{"formula": "Mg2LaAs2", "sg": "P-3m1", "case": "+4.5% biaxial strain in the (0001) plane", "xc": "LDA (VWN)", "DOS within ~0.2 eV of EF [states/eV per atom]": 0.478}
{"formula": "MgMn2C", "sg": "R3m", "xc": "HISS", "remark": "doubtful", "atomic volume [Å3/atom]": 16}
{"formula": "Mn3WO6", "sg": "R-3", "xc": "optB88-vdW+U", "remark": "not the ground state", "net magnetic moment μ [μB/atom]": 1.5}
{"formula": "NaAu3ZrTe4", "sg": "P-42m", "case": "-1.2% biaxial strain parallel to (100)", "xc": "r2SCAN+SOC", "remark": "doubtful", "electron effective mass m* [m_0]": 0.50}
{"formula": "LaNiSb2", "sg": "P4/nmm", "xc": "rMS-RPBEl", "atomic volume [Å3/atom]": 24}
{"formula": "IrMo7", "sg": "Fm-3m", "xc": "SevenNet-0 (machine-learned potential)", "elastic tensor component C11 [GPa]": 166.6, "elastic tensor component C12 [GPa]": 227.0, "elastic tensor component C44 [GPa]": -13.46}
{"formula": "FePt3Ni8", "sg": "P2/m", "case": "+3% biaxial strain parallel to (100), zero out-of-plane strain", "xc": "PBEsol", "theoretical band gap [eV]": 0.0}
{"formula": "VPd3", "sg": "P63/mmc", "case": "+1.5% biaxial strain in the (0001) plane, other dimensions held", "xc": "PBEsol", "energy difference ΔE with respect to the unstrained lattice [meV per atom]": 9.158, "average of the two in-plane principal stresses (tension taken as positive) [GPa]": 6.746}